Computed values

When TiNbNi₄Al₂ [R3̄m] (on the lattice of TiNbRu4Al2) is calculated with DFT-PBEsol, the calculated band gap is 0.0 eV.